DFT results

Formula & Space group & System & Functional & Remark & Result \\
\hline
isolated neutral Ar–Rh atom pair & - & lowest-energy electronic solution found, head-on encounter, energy as E$_{CM}$ & scalar-relativistic MP2 & not checked against measurements & distance of closest approach at 1 eV 1.982 Å; distance of closest approach at 3 eV 1.788 Å; distance of closest approach at 10 eV 1.545 Å; distance of closest approach at 30 eV 1.295 Å; distance of closest approach at 100 eV 1.023 Å; distance of closest approach at 300 eV 0.801 Å \\
the first transition state in the aqueous cleavage of the As-O bond of As(OH)2-OAs(OH)2 (a cluster model of the native oxide of a III-V compound of As) by acid hydrolysis with H3O⁺ & - & 3 further explicit waters, etchant at 1 mol/L, associative path; at this point: As-O forms & ωB97M-V/SMD//B3LYP-D4 & - & WBI(As–O_leaving) 0.58; IAO-derived charge of the arsenic center 1.42 e; IAO charge on the leaving O -0.73 e; Wiberg bond order of the As–O bond being formed 0.04 \\
gas-phase dissociation Te(iPr)Cl → TeCl + iPr & - & - & PBE0-D3(BJ)//ωB97X-D3(BJ) & not checked against measurements & energy required to break the bond at T = 0 K 2.05 eV \\
zinc-blende SiGe & F-43m & vacancy of Si next to interstitial H, an ordered alloy, charge -1, spin 1, about C3v symmetry, nucleus: Si with 4 Ge at 2.40 to 2.41 Å, 6.19 Å from the atom with the most spin, mean of 6 alike & DD-PBE0 on HSE06 geometries & the isotropic part lacks core polarization & isotropic HFCC of ²⁹Si -4.96 MHz; ²⁹Si anisotropic HFCC A$_{aniso}$ (A∥ = A$_{iso}$ + 2A_aniso) -1.15 MHz \\
cubic GaP & - & $\mathrm{O_{P}}$ defect, charge -1, atom: P with 4 Ga at 2.35 to 2.76 Å, 3.3 Å from the defect & r2SCAN ΔSCF & such values missed their lab check, which had only other elements & P 2p core-level shift relative to the perfect crystal -0.63 eV; initial-state component of the phosphorus 2p XPS chemical shift, referenced to the defect-free host -0.55 eV; final-state contribution to the P 2p core-level shift relative to the perfect crystal -0.08 eV \\
the reactant complex of the gas-phase protolysis MoOCl4 + H2O2 → MoO(OOH)Cl3 + HCl & - & singlet & ωB97M-V//ωB97X-D3(BJ) & not checked against measurements & H − H(separated reactants) at 298 K -55.2 kJ mol⁻¹ \\
(331)[1$\bar{1}$0] STGB in rutile SnO$_{2}$ & - & - & DFT (r2SCAN) & a lower structure may exist & maximum interstitial hole radius (hole center to nearest nucleus) 2.38 Å \\
reactant complex (RC) for the ligand-exchange reaction Co(CH$_{2}$CHCH$_{2}$)(CO)$_{3}$ + Al(CH$_{3}$)$_{2}$Cl → CoCl(CO)$_{3}$ + Al(CH$_{2}$CHCH$_{2}$)(CH$_{3}$)$_{2}$ in the gas phase & - & spin multiplicity 1 & r2SCAN-D4//ωB97X-D3(BJ) & not checked against measurements & H − H(separated reactants) at 298 K -31.8 kJ mol⁻¹ \\
gas-phase reaction NbH(NMe2)4 → Nb(NMe2)3 + HNMe2 & - & - & CCSD(T)//PBE0-D3(BJ) & not checked against measurements; the saddle lies below the separated products; the products need a change of spin & one-step activation enthalpy at 298 K 151.0 kJ mol⁻¹ \\
amorphous 5:1:3 indium-gallium-zinc oxide & - & O atom (bonded to 4 In; 3.39 Å from the defect) at interstitial H (charge +1; as a hydroxyl; nearest metals Zn at 2.4 Å, In at 2.7 Å, Ga at 2.8 Å, In at 2.8 Å and Zn at 3.0 Å) & DFT (r2SCAN) & not checked against measurements; a learned potential made the glass; without the cell's charged background, about 0.2 eV higher per unit of positive charge; with the core hole its sign may differ & initial-state O 1s binding energy relative to the average for oxygen in the defect-free film 0.27 eV; ΔE$_{B}$(O 1s, initial state) with respect to the same site in the defect-free cell -0.13 eV \\
gas-phase dissociation MeNH2 → NHMe + H & - & parent molecule: methylamine & r2SCAN-D4//ωB97X-D3(BJ) & not checked against measurements & energy required to break the bond at T = 0 K 3.97 eV \\
monoclinic HfO2 & P21/c & Br on O's site, on the O site with 3 Hf neighbours at a mean 2.08 Å, net spin 0 μB at charge +5 and 1 μB at charge +4 & hybrid DFT (HSE06) & it has rearranged away from the named sites; one charge is never the lowest (negative U); an unsure charge correction; such values missed their lab check & effective phonon energy ħΩ in charge state +5, along the +5/+4 configuration coordinate 55 meV; Franck–Condon energy E$_{FC}$ in final charge state +4, from the ground-state geometry of initial charge state +5 2.11 eV; Huang-Rhys parameter for charge state +4, from the relaxed geometry of charge state +5 65; effective phonon energy ħΩ in charge state +4, along the +5/+4 configuration coordinate 30 meV; PL band width W(0 K) for electron capture by the +5 state 0.70 eV \\
bare W(110) & - & reaction [C5H4N]* + Mo(CO)6 → [C5H4N]Mo(CO)5* + CO at a full inhibitor layer of pyridine (bound by pyridine → C5H4N* + ½ H2; 4.7 per nm²), 1.48 nm² cell, gas at 10 Pa & transition-state theory on r2SCAN+rVV10 & not checked against measurements; a higher saddle may lie on the way; with estimated vibrations & log10(net TOF / s⁻¹) at 150 °C, without competing reactions -31.6; log10(net TOF / s⁻¹) at 250 °C, without competing reactions -26.1; log10(net TOF / s⁻¹) at 350 °C, without competing reactions -22.3 \\
amorphous SiO$_{2}$ film surface with an areal OH density of 4.1/nm² & - & trimethylindium adsorbed on a full inhibitor layer of (dimethylamino)trimethylsilane (bound by SiMe3(NMe2) + H* → SiC3H9* + C2H7N; 2.8 per nm²), 1.45 nm² surface unit cell, gas-phase pressure of 10 Pa & transition-state theory on HSE06-D3(BJ)//r2SCAN+rVV10 & not checked against measurements; one patch of a glass that a learned potential made; the slab has a lower form; with estimated vibrations & log10 of the fractional coverage of physisorbed or chemisorbed intact molecules in equilibrium with the gas at 250 °C, not counting reactions -7.3 \\
bare Cu(111) & - & Hf(NO3)4 adsorbed on a full inhibitor layer of acetic acid (bound by AcOH → C2H3O2* + ½ H2; 6.7 per nm²), less one molecule per cell,, 1.48 nm² cell & r2SCAN+rVV10 & not checked against measurements & adsorption energy for molecular (undissociated) adsorption, negative if favorable -0.87 eV \\
single nickel adatom on suspended monolayer HfSe$_{2}$ (1T polytype) without defects & - & - & RPBE on r2SCAN+rVV10 geometries & not checked against measurements; may not be converged & E$_{b}$ for penetration through the sheet, from the landing site 1.68 eV \\
Pt$_{2}$Si$_{3}$ & #194 & - & RPBE//rev-vdW-DF2 & has imaginary modes & ΔH$_{f}$(298 K), harmonic approximation -0.501 eV per atom \\
V_N near the Si$_{4}$O$_{5}$N$_{2}$/Si(001) interface & - & interface 2, depth 1.9 Å into a-Si$_{4}$O$_{5}$N$_{2}$, 3 silicon neighbors & HISS & one site in one model; one charge is only metastable; the defect moves or rebonds away from this site; a lower state of another sort isn't counted; the same calculation in HSE06 missed its lab check & +1/0 trap level above the silicon valence band edge 2.12 eV \\
N on O's site in amorphous Ga-Zn oxide (Ga:Zn = 1:1) & - & charge -1, as a nitride ion, with N bonded to Ga at 1.83 Å, Ga at 1.85 Å, Zn at 1.90 Å, Zn at 2.23 Å & DFT (r2SCAN) & a learned potential made the glass & wavenumber of the highest harmonic normal mode of the defect in a frozen host 803 cm⁻¹; Bader charge on that N atom -1.62 e \\
amorphous In-Ga oxide (In:Ga = 1:5) & - & Ga atom (bonded to 4 O at 1.80 to 1.89 Å), defect-free, quenched sample 1 & LAK on r2SCAN geometries & such values missed their lab check; a learned potential made the glass & ⁷¹Ga C_Q 20.4 MHz \\
elementary step CCCC* → 2C2* on IrAl(110) (Al/Ir-terminated) & - & - & rev-vdW-DF2 & - & C–C distance at the transition state (breaking bond) 2.09 Å; transition-state imaginary-mode wavenumber with immobile slab atoms, sign dropped 184 cm⁻¹; net adsorbate charge at the transition state from Bader analysis -2.48 e; zero-point vibrational energy correction to the forward reaction barrier -0.05 eV \\
θ-Al$_{2}$O$_{3}$ & #12 & $\mathrm{V_{Al}}$ defect, charge +1, spin 1, on the Al site with 4 O at a mean 1.77 Å, about C1 symmetry, nucleus: O with 3 Al at 1.76 to 1.84 Å, 7.72 Å from the atom with the most spin & PBEsol on HSE06 geometries & the state is in doubt & isotropic hyperfine parameter a for ¹⁷O -3.25 MHz; uniaxial hyperfine constant b of the oxygen-17 nucleus (A∥ = a + 2b) -2.97 MHz; ¹⁷O C$_{Q}$ 3.67 MHz; Voronoi spin population of the atom 0.035 electrons \\
gas-phase reaction GaEt3(SMe2) → GaEt3 + Me2S & - & - & CCSD(T)//PBE0-D3(BJ) & - & bond dissociation enthalpy (BDE) at 298 K 59.3 kJ mol⁻¹ \\
wurtzite AlN & P63mc & interstitial Al, charge 0, spin 1/2, about Cs symmetry, nucleus: N with 5 Al at 1.94 to 2.12 Å, 3.82 Å from the atom with the most spin, mean of 2 alike & DD-PBE0 on HSE06 geometries & - & ¹⁴N isotropic hyperfine coupling constant 17.3 MHz; axial part b of the ¹⁴N hyperfine interaction (A∥ = a$_{iso}$ + 2b) 0.94 MHz; quadrupolar coupling constant C$_{Q}$ for nitrogen-14 -0.35 MHz; Voronoi spin population of the atom 0.028 electrons \\
amorphous InGaZnO4 & - & O atom (bonded to 1 In, 1 Ga and 2 Zn; 3.40 Å from the defect) at an O vacancy holding one H (charge +1; as H on metal; the missing O was bonded to 2 In and 2 Zn; nearest metals In at 2.0 Å, Zn at 2.2 Å, Zn at 2.2 Å, In at 2.6 Å and Zn at 3.2 Å) & HSE06 on r2SCAN geometries & such values missed their lab check; a learned potential made the glass & ¹⁷O C_Q -3.18 MHz \\
Sc(C$_{2}$H$_{5}$)I$_{2}$(a) → Sc(C$_{2}$H$_{4}$)I$_{2}$(a) + H(a) on Al$_{3}$Sc(111)-Al/Sc & - & - & rev-vdW-DF2 & the barrier may be too low, as DFT didn't follow the whole path & length of the breaking C-H bond in the transition state 1.66 Å; transition-state imaginary-mode wavenumber with immobile slab atoms, sign dropped 790 cm⁻¹; net adsorbate charge at the transition state from Bader analysis -0.56 e; zero-point vibrational energy correction to the forward reaction barrier -0.15 eV \\
Pd3Bi2S2 & I213 & r2SCAN structure & PBEsol + Boltzmann transport with a constant relaxation time & the same calculation in r2SCAN missed its lab check on Hall coefficients for a constant mean free path & normal Hall coefficient at 295 K (low field, negative for n-type conduction) 10.3 ×10⁻¹⁰ m³/C \\
MoO$_{2}$Cl$_{2}$* dissociation to MoOCl$_{2}$* + O* on Si/Mo(110) with 10.7 Si atoms/nm² & - & slab cell with a surface area of 1.12 nm² & rev-vdW-DF2 & the barrier may be too high, as the path starts above the reactants' lowest state; the saddle has no imaginary mode on a rigid slab; the surface itself rearranges & length of the breaking Mo-O bond in the transition state 2.74 Å; net adsorbate charge at the transition state from Bader analysis -1.69 e; zero-point vibrational energy correction to the forward reaction barrier -0.01 eV \\
gaseous Mo(PF3) & - & name: (trifluorophosphine)molybdenum & r2SCAN-D4//ωB97X-D3(BJ) & not checked against measurements; a ground state's spin is unsure & ionization energy without geometry relaxation 6.88 eV; adiabatic ionization energy 6.33 eV; vertical electron affinity 0.78 eV; adiabatic EA 0.87 eV; negative-ion vertical detachment energy 0.94 eV \\
elementary step Mo(HN(CH$_{3}$)$_{2}$)(NH)* → Mo(NH)* + HN(CH$_{3}$)$_{2}$* over β-Mo$_{2}$N(001) with mixed Mo/N termination & - & - & harmonic transition-state theory on optB88-vdW//rev-vdW-DF2 & the same calculation in rev-vdW-DF2 missed its lab check on barriers & log10(k$_{f}$/s⁻¹) at 200 °C 0.6; log10(k$_{f}$/s⁻¹) at 300 °C 2.8; log10(k$_{f}$/s⁻¹) at 400 °C 4.3 \\
amorphous 2:1:2 indium-gallium-zinc oxide & - & O atom (neighbours Ga at 1.87 Å (which has 4 O), Zn at 1.99 Å (4 O), In at 2.16 Å (6 O); 2.61 Å from the defect) at interstitial H (charge 0; as H on metal; nearest metals Zn at 1.7 Å, Zn at 2.8 Å, Ga at 2.9 Å, In at 3.2 Å and In at 3.3 Å) & DFT (r2SCAN) & a learned potential made the glass; the structure isn't a minimum in HSE06; this form is never the stable one in HSE06 & isotropic ¹⁷O hyperfine constant a$_{iso}$ -29.8 MHz; smallest-magnitude principal value of the ¹⁷O hyperfine tensor -15.6 MHz; principal ¹⁷O HFCC (middle in magnitude) -15.7 MHz; ¹⁷O hyperfine principal value (largest in magnitude) -58.2 MHz \\
β-Ga$_{2}$O$_{3}$ & - & $\mathrm{C_{O}}$ defect, O site, CN = 3 (Ga), d$_{avg}$ = 1.91 Å, M = 0 μB (q = +2), 1 μB (q = +1), metastable at q = +1 & DD-r2SCAN & one charge is never the lowest (negative U); such values missed their lab check & Franck–Condon energy E$_{FC}$ in final charge state +2, from the ground-state geometry of initial charge state +1 1.47 eV; Huang-Rhys parameter for charge state +2, from the relaxed geometry of charge state +1 36; effective phonon energy ħΩ in charge state +2, along the +2/+1 configuration coordinate 36 meV; Franck–Condon energy E$_{FC}$ in final charge state +1, from the ground-state geometry of initial charge state +2 1.37 eV; Huang-Rhys parameter for charge state +1, from the relaxed geometry of charge state +2 36; effective phonon energy ħΩ in charge state +1, along the +2/+1 configuration coordinate 33 meV \\